Calculated properties

Ag3PO3 [R3c]
functional: WC
average electron effective mass: 0.54 m_0